DFT results

1. tetragonal yttrium niobate: DFT (PBEsol) ΔHf -3.28 eV per atom